Cd3HgS2Te2 (space group R3m), iodine substitutional on tellurium (next to 1 Cd and 3 Hg), 1 in 8 by DFT-r2SCAN → ΔE_sub 0.23 eV
YZrN2 (space group R-3m), titanium substitutional on zirconium, 1 in 7 by DFT-HSE06 → ΔE_sub 0.81 eV
TiMo5Al2 (space group P-4m2), cadmium substitutional on aluminum, 1 in 8 by DFT-HSE06 (remark: doubtful: it includes the strain energy of another functional's geometry) → ΔE_sub 2.58 eV
Y8CSe3S4 (space group R-3m), lanthanum substitutional on yttrium (next to 3 S and 3 Se), 1 in 16 by DFT-r2SCAN → ΔE_sub -0.06 eV
NbS (space group P-3m1), Zr substituting for Nb, 1 in 18 by TM (remark: doubtful: it includes the strain energy of another functional's geometry) → ΔE_sub -1.24 eV
Sc4ZrNi2Bi (space group Fmmm), antimony substitutional on bismuth, 1 in 4 by PET-OMat-S (machine-learned potential) → ΔE_sub -0.71 eV
Sr2Ir2InSi (space group P4mm), barium substitutional on strontium (9-fold site), 1 in 8 by DFT-HSE06 → ΔE_sub 0.18 eV
RhPt3Al4 (space group R3), iridium substitutional on platinum, 1 in 12 by DFT-PBEsol → ΔE_sub 0.61 eV
Ta4NbW5 (space group P4/mmm), hafnium substitutional on niobium, 1 in 4 by DFT-PBEsol → ΔE_sub 0.57 eV
Sr2CaPd3Sb4 (space group C222), indium substitutional on palladium (8-fold site), 1 in 9 by rev-vdW-DF2 (remark: doubtful: it includes the strain energy of another functional's geometry) → ΔE_sub 0.31 eV
InBi (space group P4/nmm), magnesium substitutional on indium, 1 in 16 by DFT-r2SCAN (remark: doubtful: it includes the strain energy of another functional's geometry) → ΔE_sub -0.27 eV
Sc3SnN2 (space group P6_3/mmc), oxygen substitutional on nitrogen, 1 in 12 by DFT (LDA) (remark: doubtful: it includes the strain energy of another functional's geometry) → ΔE_sub -2.03 eV
ScBr3, oxygen substitutional on bromine in a sheet, 1 in 24 by DFT-PBEsol → ΔE_sub 0.36 eV
YSc4N5 (space group R-3m), carbon substitutional on nitrogen (site 1 of 3), 1 in 15 by DFT-r2SCAN → ΔE_sub 4.32 eV
natrochalcite-type NaH3Co2Mo2O10, gallium substitutional on cobalt, 1 in 4 by WC (remark: doubtful: it includes the strain energy of another functional's geometry) → ΔE_sub -2.16 eV
LiGaPb2O6 (space group P-31m), Sb substituting for Pb, 1 in 6 by DFT-PBEsol → ΔE_sub -3.34 eV
Zr3Ni (space group Cmcm), copper substitutional on nickel, 1 in 6 by BEEF-vdW (remark: doubtful: it includes the strain energy of another functional's geometry) → ΔE_sub 0.80 eV
ScTi3Fe8 (space group R3m), molybdenum substitutional on iron (site 1 of 4), 1 in 24 by DFT-r2SCAN (remark: doubtful) → ΔE_sub 1.09 eV
monoclinic BaIrO3 (space group C2/m), tin substitutional on iridium (site 2 of 4), 1 in 6 by DFT-r2SCAN → ΔE_sub -1.92 eV
Hf5Ti2C7 (space group P-1), boron substitutional on carbon (site 2 of 4), 1 in 14 by DFT-PBEsol → ΔE_sub 1.25 eV
TiCoCu (space group P4/nmm), platinum substitutional on copper, 1 in 8 by DFT-PBEsol → ΔE_sub -1.32 eV
K2Pb2O3 (space group I2_13), tin substitutional on lead, 1 in 8 by vdW-DF3-opt1 → ΔE_sub -0.72 eV
Nb2IrPdSi2 (space group Pmc21), Ge substituting for Si (site 1 of 2), 1 in 8 by DFT-r2SCAN → ΔE_sub 0.82 eV
rock salt ThC (space group Fm-3m), boron substitutional on carbon, 1 in 16 by optPBE-vdW → ΔE_sub 1.06 eV